Calculated properties

diamond cubic Si (space group Fd-3m), Ta on Si's site, charge 0, spin 1/2, about D2d symmetry, nucleus: Si with 3 Si at 2.35 Å and 1 Ta at 2.51 Å, 2.51 Å from the atom with the most spin, mean of 4 alike / r2SCAN on HSE06 geometries (remark: the isotropic part lacks core polarization) / ²⁹Si isotropic hyperfine coupling constant 25.8 MHz / silicon-29 dipolar hyperfine coupling constant (A∥ − A_iso)/2 0.75 MHz
4H-SiC (space group P63mc, hexagonal), Zn_Si defect, 4H polytype, charge 0, spin 1, on the hexagonal site of Si, about Cs symmetry, nucleus: Si with 4 C at 1.85 to 1.89 Å, 1.85 Å from the atom with the most spin, mean of 2 alike / DD-PBE0 on HSE06 geometries (remark: the isotropic part lacks core polarization) / ²⁹Si isotropic hyperfine coupling constant 9.42 MHz / silicon-29 dipolar hyperfine coupling constant (A∥ − A_iso)/2 -0.43 MHz
beta-Si3N4, C_Si defect, charge -3, spin 1/2, about C1 symmetry, nucleus: Si with 4 N at 1.71 to 1.74 Å, 2.53 Å from the atom with the most spin / hybrid DFT (HSE06) (remark: this charge is never the stable one; the isotropic part lacks core polarization) / ²⁹Si isotropic hyperfine coupling constant -59.7 MHz / silicon-29 dipolar hyperfine coupling constant (A∥ − A_iso)/2 -3.64 MHz